First-principles data

## In2Zn5O8 (space group I-4m2, #119)
SevenNet-0 (machine-learned potential) results
remark: without LO-TO splitting
highest-frequency Γ mode without LO–TO splitting: 559 cm^-1

## GeSi7 (space group I-42m)
DFT-PBEsol results
remark: without LO-TO splitting
highest-frequency Γ mode without LO–TO splitting: 501 cm^-1

## In5Cu8Ni (space group Amm2, #38)
MACE-MPA-0 (machine-learned potential) results
remark: without LO-TO splitting
highest-frequency Γ mode without LO–TO splitting: 189 cm^-1

## α-ThSi2-type LaSi2 (space group I41/amd)
PET-OMat-S (machine-learned potential) results
remark: without LO-TO splitting
highest-frequency Γ mode without LO–TO splitting: 394 cm^-1